ThSi2-type yttrium disilicide in I41/amd, #141, point defect Rh_Si, 1 out of 20 by r²SCAN => near-Fermi-level density of states (DOS, window half-width ≈ 0.4 eV) 0.391 states/eV per atom